Simulation summary

[r2SCAN] Ba6SSe3Te2 (space group C2/m): volume per atom = 38.5 Å^3/atom
[PET-OMat-S (machine-learned potential)] Cu3Ni6Ru4Co2 (space group C2/m), uniaxial strain ∥ [010]: -0.75%: strain energy = 0.549 meV/atom, uniaxial stress (tension positive) = -1.999 GPa
[MS-B86bl] Pb3Si4C5 (space group P3m1): electronic density of states near the Fermi level (within about 0.4 eV) = 0.259 states/eV per atom
[PET-OMAD-S (machine-learned potential)] V7Hf2C6 (space group P1): bulk modulus K = 208 GPa
[PBEsol] YFe2Al2 (space group I4/mmm), no spin: a = 4.036 Å, lattice constant c = 9.685 Å, mass density = 5.358 g/cm^3, mean NN distance = 2.411 Å
[PBEsol] ordered AgIn0.5Ga0.5S2 (space group I-42m): calculated energy band gap = 0.29 eV
[r2SCAN] Cs3RbIr2Cl2Br10 (space group Pmm2), at 4 GPa: a = 7.031 Å, lattice parameter b = 7.048 Å, lattice constant c = 10.11 Å, mass density = 5.762 g/cm^3, mean NN distance = 2.674 Å, shortest Cs–neighbor distance in the first coordination shell = 3.517 Å
[PET-OMat-S (machine-learned potential)] VMoCr2N4 (space group P-6m2), P-6m2 ordering, 9% unlike pairs: Debye temperature from elastic constants = 873.7 K